Simulation summary

Calculations on the Be_Si defect in 4H-SiC (4H polytype, charge 0, spin 1, on the hexagonal site of Si, about Cs symmetry, nucleus: Si with 4 C at 1.87 to 1.90 Å, 1.87 Å from the atom with the most spin, mean of 2 alike, the higher in isotropic coupling's size of 2 such) with PBEsol on HSE06 geometries yield an integrated spin magnetization in the atom's Voronoi volume of 0.010 electrons. Calculations on an H atom (neighbours Zn at 1.61 Å (which has 3 O), Zn at 1.66 Å (3 O); nearest O at 2.27 and 2.67 Å) at interstitial H (charge -1; as H on metal; nearest metals Zn at 1.6 Å, Zn at 1.7 Å, Zn at 2.4 Å, Zn at 2.5 Å and In at 3.1 Å) in In-Zn-O in the amorphous phase (In:Zn at. ratio 1:5) with HSE06 on r²SCAN geometries (remark: such values missed their lab check, which had only other elements; a learned potential made the glass; usually not the lowest form at this charge) yield a nuclear quadrupole coupling constant C_Q of ²H of 0.074 MHz and a quadrupole asymmetry parameter η of 0.49. With r²SCAN+rVV10, we obtain for an adatom of N on free-standing monolayer ZrNCl (β) (remark: the same atoms are lower as another defect; not checked against measurements) a binding energy of the free neutral atom to the sheet (positive if bound) of -0.08 eV. With binary-encounter-Bethe (BEB) theory on G0W0 levels//ωB97X-D3(BJ), we obtain for gaseous Sn(OH)(iPr-amd) (name: (N,N'-diisopropylacetamidinato)(hydroxo)tin) (remark: not checked against measurements) a Maxwellian EII rate coefficient at kT_e = 2 eV of 1.1e-15 m³/s, a Maxwellian EII rate coefficient at kT_e = 3 eV of 7.8e-15 m³/s, a Maxwellian EII rate coefficient at kT_e = 5 eV of 4.7e-14 m³/s and a Maxwellian EII rate coefficient at kT_e = 10 eV of 2.3e-13 m³/s. Calculations on the band of the symmetric C-H stretch of CH3 bonded to three Ru (one mode per cell) at the reacting site after the step InMe3 → InMe2* + Me* on bare Ru(0001) (1.0 nm² cell) with r²SCAN+rVV10 (remark: the product may have lower forms) yield a d_avg of the bonds involved in the stretching mode of 1.117 Å and an axial component of the bond's Cartesian interatomic force constant of 24.6 eV/Å². Calculations on the Y_Hf-Ti_Hf complex in HfZrO4 (No. 7) (polar orthorhombic phase, Hf and Zr in alternate (001) planes, charge 0, spin 1/2, about C1 symmetry, nucleus: Hf with 7 O at 2.09 to 2.21 Å, 2.13 Å from the atom with the most spin) with DD-PBE0 on HSE06 geometries (remark: hardly checked against measurements for such a metal; a lower, rearranged state exists; the isotropic part lacks core polarization) yield an isotropic hyperfine coupling constant of ¹⁷⁷Hf of -16.3 MHz and a ¹⁷⁷Hf anisotropic hyperfine parameter b (A∥ = a + 2b) of -0.47 MHz. Calculations on a substrate-free HfO2 film 8 cation layers thick, cut parallel to the (112) plane of the tetragonal P42/nmc crystal (top and bottom surfaces each with 1 O swapped for as many NH per 36 Å², Miller indices of the 3.6 × 3.6 × 5.2 Å cell) with r²SCAN+rVV10 (remark: not checked against measurements; it may have no barrier to the lower form; only metastable) yield a percentage change from bulk in the separation of cation layers 2 and 3 (labelled from the surface inwards, mean of upper and lower faces) of 4.8 %, a percentage change from bulk in the separation of cation layers 3 and 4 (labelled from the surface inwards, mean of upper and lower faces) of 0.4 % and a percentage change from bulk in the separation of cation layers 4 and 5 (labelled from the surface inwards, mean of upper and lower faces) of 0.0 %. Calculations on a bilayer of BiTeI (Te-Bi-I from the bottom) in AbC BcA stacking (sites lettered from the bottom, anions in capitals) with DFT-LDA (remark: not checked against measurements) yield an interlayer sliding energy measured from the AbC AbC registry of 17.85 meV per unit cell, an interlayer spacing d (between the facing atomic planes) of 3.099 Å, an electrostatic potential difference (vacuum above minus vacuum below) of -642.2 mV, a rigid-layer shear mode frequency of 11.2 1/cm and an out-of-plane rigid-layer mode frequency of 23.9 1/cm. Calculations on the Sr_In defect in ZnInGaO4 (No. 160) with r2SCAN meta-GGA yield a QTAIM charge of the Sr atom with the defect in the +1 charge state of 1.60 e. With r²SCAN+rVV10, we obtain for a (110)-oriented BaTiO3/BaZrO3 perovskite superlattice (3 and 1 cation planes in turn, stress-free, space group Pmm2) (remark: not checked against measurements) a CN_eff(Ti) of 5.1, a largest Ti displacement magnitude u_max from ideal positions of 0.21 Å, an average distance from Zr to its bonded neighbors of 2.089 Å, a min. Zr bond length of 2.059 Å, a CN_eff(Zr) of 6 and a largest Zr displacement magnitude u_max from ideal positions of 0.06 Å. Calculations on F on O's site next to Sr on La's site in rhombohedral LaAlO3 (R-3c) (in its lowest form at each charge) with HSEsol (remark: rough, as the host's stress is far from linear; the supercell may bias an open shell's anisotropy; depends on the cell's size; not checked against measurements) yield a dΔE_f/dε for (001) in-plane biaxial strain (positive in tension), q = +1, ε_F = 0 at the VBM of 168 meV/%, a strain derivative of the defect formation energy for uniaxial stress along [100] (tensile strain positive), charge state +1, E_F at the VBM, minimum over defect orientations of -31 meV/% and a maximum strain derivative of the defect formation energy over orientations, uniaxial tension along [100], charge state +1, Fermi level at the VBM of 86 meV/%. With ωB97M-V//ωB97X-D3(BJ), we obtain for gaseous SnH2(hmds) (name: (bis(trimethylsilyl)amido)dihydridotin) (remark: not checked against measurements) an AIE of 6.49 eV. Calculations on Ir on In's site in InAl7N8 (Cm) (an ordered alloy, with the pure elements as reservoirs) with r²SCAN with HSE06 band edges (remark: not checked against measurements) yield a ΔH_f (E_F = E_VBM + E_g/2) of 3.92 eV and a thermodynamically stable charge state at E_F = E_VBM + E_g/2 of 1 e. Calculations on the etch step (*N)2(*NH)SiF + H2O(g) → (*N)2SiF(OH)···*NH2 (H2O adding across the Si-N back bond (to *NH)) on Si3N4 (amorphous, surface F: 4.3 nm⁻², surface NH: 4.3 nm⁻²) (at the reacting Si, whose initial neighbours F, N, N and N sit at 1.59, 1.69, 1.80 and 1.84 Å, lateral cell area 1.16 nm²) with r²SCAN+rVV10 (remark: one patch of a glass that a learned potential made; one site of one small amorphous model; the surface is metastable, as it has a lower form) yield a Si-O distance at the transition state (a bond that the reaction forms) of 1.86 Å, a N-H distance at the transition state (a bond that the reaction forms) of 1.30 Å, an oxygen–hydrogen separation in the transition state for the bond that breaks of 1.22 Å and a lower bound on the imaginary frequency of the transition state of 1245 1/cm. Calculations on a Zn atom (bonded to 5 O; to 6 O without the defect; 2.65 Å from the defect) at an O vacancy (charge 0; the missing O was bonded to 2 Ga and 1 Zn; nearest metals Ga at 1.6 Å, Ga at 1.9 Å, Zn at 2.6 Å, Ga at 3.0 Å and Ga at 3.1 Å) in a-InGaZnO (In:Ga:Zn = 1:2:1) with LAK on r²SCAN geometries (remark: such values missed their lab check; a learned potential made the glass) yield a C_Q(⁶⁷Zn) of -16.4 MHz. Calculations on the Ca_Al-Be_Al complex in AlN (ground-state configuration in each charge state) with HSE06 hybrid DFT (remark: not checked against measurements) yield a hydrostatic strain-induced shift in formation energy for charge state q = 0 at ΔV/V = -1.5% of 116 meV, a hydrostatic strain-induced shift in formation energy for charge state q = 0 at ΔV/V = +1.5% of -130 meV, an E_form(ε_biax = -2%) − E_form(ε_biax = 0), (001) plane, q = 0 of 115 meV, an E_form(ε_biax = +2%) − E_form(ε_biax = 0), (001) plane, q = 0 of -275 meV, a change in defect formation energy at -1% strain under uniaxial stress along [100] for charge state 0, most favorable orientation of -70 meV and a change in defect formation energy at +1% strain under uniaxial stress along [100] for charge state 0, most favorable orientation of -110 meV. With DFT (PBEsol), we obtain for N hopping along the Cu/TiN coincidence interface (Cu(111) ∥ TiN(111), Ti-terminated) (commensurate 4:3 interface supercell, rotated 30°, TiN strained -2.4%/-2.4%) (remark: the same calculation in r2SCAN missed its lab check; an idealized interface) a segregation energy from the Cu lattice interior, most stable bulk site as reference (negative = stable segregation) of -3.01 eV. Calculations on plasma-free, thermal ALD of MnP-type RhSi on its own Si-terminated (011) face (indexed with b < a < c), dosing [RhCl(PF3)2]2 before SiH3Cl (doses: 10 Pa for 2 s then 100 Pa for 10 s, with 5 s purges) with a mean-field microkinetic model on optB88-vdW//rev-vdW-DF2 (worse than guessing on published processes) (remark: this model missed its lab check; growth from the precursor alone may be false; some by-products' volatility is assumed; saturation is unsure, as dense layers rebuild the surface; self-limited growth, with solid SiP favoured; not yet steady) yield a net Rh GPC at 300 °C of 2.1 atoms/nm² and a net Si GPC at 300 °C of 2.8 atoms/nm². With RPBE on r²SCAN geometries, we obtain for the recoil ejection of F from the surface of clean Al(111) surface after addition of 29.0 F/nm² (outward normal impulse on an outermost fluorine atom bound to the surface via 2 aluminum neighbors, 0.83 nm² simulation cell at 0 K) (remark: the same calculation in r2SCAN missed its lab check on differences between elements' cohesive energies) a rigid dissociation energy for loss of neutral F (no atoms relaxed) of 7.32 eV. Calculations on O interstitial migration in PtAl2 (No. 225) with r²SCAN + harmonic transition-state theory (remark: not checked against measurements; the lowest interstitial has a host atom off its site, which may take a high barrier to reach; in the undisturbed crystal it would dissolve less, bind to vacancies more strongly and perhaps move faster; reaching this path from the most stable site may cost more) yield a log10 of the diffusion coefficient in m²/s at 100 °C of -19.4, a log10 of the diffusion coefficient in m²/s at 400 °C of -14.2, a log10 of the diffusion coefficient in m²/s at 800 °C of -11.7, a diffusion E_a (local Arrhenius slope, 400 °C) of 0.87 eV and a base-10 logarithm of the Arrhenius prefactor for diffusion in m²/s at 400 °C of -7.7. With r²SCAN with a full core hole, we obtain for an O atom (neighbours Ga at 1.85 Å (which has 4 O), In at 2.10 Å (5 O), In at 2.18 Å (6 O); 3.98 Å from the defect) at an O vacancy (charge +2; the missing O was bonded to 3 Ga; nearest metals Ga at 2.0 Å, Ga at 2.2 Å, Ga at 2.3 Å, Ga at 3.2 Å and In at 3.5 Å) in In-Ga-O in the amorphous phase (In:Ga at. ratio 1:1) (broadening = 1 eV, energy calibrated to expt. ZnO peak) (remark: such values missed their lab check; a learned potential made the glass) an oxygen K-edge XAS onset (0.25 Mb cross-section threshold) of 531.49 eV, a center of mass of the O K-edge XAS spectrum between 528 and 548 eV of 538.37 eV, an E_peak (O K-edge XAS, peak 1 of 3) of 532.9 eV, an energy of the 2nd of 3 peaks in the O K-edge XANES of 537.5 eV and an O K-edge absorption peak energy (3rd of 3 peaks) of 544.3 eV. With LAK with a full core hole on r²SCAN geometries, we obtain for an O atom (neighbours In at 2.12 Å (which has 5 O), In at 2.13 Å (5 O), Ga at 2.20 Å (5 O), In at 2.38 Å (6 O); 2.22 Å from the defect) at an O vacancy (charge +2; the missing O was bonded to 4 In; nearest metals In at 2.2 Å, In at 2.3 Å, In at 2.3 Å, In at 2.5 Å and In at 3.6 Å) in In-Ga-O in the amorphous phase (In:Ga at. ratio 2:1) (broadening = 1 eV, energy calibrated to expt. ZnO peak) (remark: such values missed their lab check; a learned potential made the glass) an oxygen K-edge XAS onset (0.25 Mb cross-section threshold) of 531.28 eV, a center of mass of the O K-edge XAS spectrum between 528 and 548 eV of 538.04 eV, an E_peak (O K-edge XAS, peak 1 of 4) of 532.8 eV, an energy of the 2nd of 4 peaks in the O K-edge XANES of 534.4 eV, an O K-edge absorption peak energy (3rd of 4 peaks) of 538.3 eV and an oxygen K-edge absorption peak energy (4th of 4 peaks) of 544.2 eV. Calculations on the aqueous reaction Si(OH)F2-OH + HF2⁻ (Si–O bond scission) (extra explicit waters: 3, etchant: 1 M, mechanism: associative) with LC-ωPBE-D3(BJ)/SMD//B3LYP-D4 (remark: this method missed its lab check) yield a relative Gibbs energy of TS3 (Si-O scission, 25 °C, separated reactants = 0) of 30.1 kJ/mol and a free energy of the product complex with respect to the isolated reactants at 25 °C of -14.9 kJ/mol. Calculations on the Pd_Al defect in Al7BN8 (No. 8) (ordered-alloy cell, site 4b, N coordination number 4, mean interatomic distance to these N atoms 1.90 Å) with DD-RSH-CAM yield an emission bandwidth at room temperature for electron capture by a center of charge 0 of 0.62 eV. With r²SCAN-D4//ωB97X-D3(BJ), we obtain for the product complex of the gas-phase ligand exchange SiCl2(CH2CH3)2 + Zn(C2H5)2 → SiCl(CH2CH3)3 + Zn(C2H5)Cl (singlet) (remark: not checked against measurements) a ΔH_298 with respect to the isolated reactants of -95.1 kJ/mol. With DD-RSH-CAM, we obtain for the In_Al defect in Al8SbAs7 (No. 216) (ordered-alloy host, Wyckoff position 16e, coordinated by 4 As atoms (mean bond length 2.48 Å)) a sole stable charge state of 0.00 e. With r²SCAN+rVV10, we obtain for one Zr atom on free-standing monolayer 1T-PtSe2 with one Pt vacancy (where it lands from above) (remark: the atom pulls one of the sheet's from its place) a QTAIM charge of Zr of 2.03 e, a site-projected moment of Zr (Hirshfeld scheme) of 0.00 Bohr magnetons, a total spin moment of the cell of 0.0 Bohr magnetons and a r_min(Zr–Se) of 2.61 Å. Calculations on the N_O-N_O complex in c-In2O3 (charge +2, spin 1, about C2 symmetry, nucleus: In with 5 O at 2.13 to 2.17 Å and 1 N at 2.43 Å, 2.43 Å from the atom with the most spin, mean of 2 alike) with HSE06 hybrid DFT (remark: the isotropic part lacks core polarization) yield an isotropic part of the ¹¹⁵In hyperfine interaction of 113 MHz and an anisotropic ¹¹⁵In hyperfine interaction constant b (A∥ = a + 2b) of 9.74 MHz. With r²SCAN+rVV10, we obtain for the reaction Si-H* + Ta(OEt)5 → Si-Ta(OEt)4* + EtOH (ligand exchange on a hydrogen-ended surface) on Si(100)-(2×1), with one H on each dimer atom (1.18 nm² cell) (remark: crowded by its periodic images) a change in the slab's outward dipole per supercell on going from the initial surface to the saddle point of 0.76 e Å, a Hirshfeld charge Q_Hirsh (reacting Si, TS) of -0.05 e, a Hirshfeld charge Q_Hirsh (reacting H, TS) of 0.02 e, a Hirshfeld charge Q_Hirsh (reacting Ta, TS) of 1.03 e and a Hirshfeld charge Q_Hirsh (reacting O, TS) of -0.21 e. With r2SCAN meta-GGA, we obtain for an O atom (bonded to 1 Ga and 3 Zn; 2.88 Å from the defect) at interstitial H (charge -1; as a hydroxyl; nearest metals Ga at 2.3 Å, Zn at 2.4 Å, Zn at 2.6 Å, Zn at 2.7 Å and Zn at 3.0 Å) in Ga-Zn-O in the amorphous phase (Ga:Zn at. ratio 1:2) (remark: such values missed their lab check; a learned potential made the glass; metals trap two of the electrons, and in HSE06 such forms are almost never as stable as charge +1; includes a lasting rearrangement of the glass) a ¹⁷O quadrupolar coupling constant C_Q of -2.95 MHz and a quadrupole asymmetry parameter η of 0.04. Calculations on O-deficient Sc-doped monoclinic ZrO2 (P21/c), 6.25% of cations replaced by Sc, 1.56% of O sites vacant to balance the dopant and 3.12% more vacant and uncompensated (fully relaxed, single Zr30Sc2O61 SQS) with DFT (PBEsol) (remark: not checked against measurements) yield a relative energy (polar Pca2_1 phase = 0) of -42.1 meV per formula unit. Calculations on an O atom (bonded to 1 In and 3 Zn; 3.66 Å from the defect) at interstitial H (charge +1; as a hydroxyl; nearest metals Zn at 2.2 Å, In at 2.5 Å, In at 2.7 Å, Zn at 2.8 Å and Zn at 2.9 Å) in amorphous In-Zn oxide (In:Zn = 1:2) with LAK on r²SCAN geometries (remark: such values missed their lab check; a learned potential made the glass) yield a ¹⁷O quadrupolar coupling constant C_Q of -1.89 MHz.